{"compound": "WMo3Se8", "space_group": "Pmm2", "system": "neutral Mo-on-Se antisite (site 1 of 4), 24-atom cell", "method": "r2SCAN meta-GGA", "highest spin magnetic moment among all atomic sites [μ_B]": 1.887}
{"compound": "rhombohedral NiClI", "space_group": "R3m, #160", "method": "PBE+D3(BJ)", "highest spin magnetic moment among all atomic sites [μ_B]": 1.316}
{"compound": "cubic RuNbBa2O6", "space_group": "Fm-3m, #225", "method": "DFT (PBE)", "highest spin magnetic moment among all atomic sites [μ_B]": 0.602}
{"compound": "tetragonal ordered EuSe0.5S0.5", "space_group": "P4/mmm, #123", "method": "DFT (PBEsol)", "highest spin magnetic moment among all atomic sites [μ_B]": 6.554, "mixing energy relative to EuS and EuSe in the Fm-3m structure [meV per atom]": 18.82}